GaLa2Si2 in Immm
functional: DFT-PBEsol
remark: without LO-TO splitting
highest Γ-point phonon frequency: 328 cm⁻¹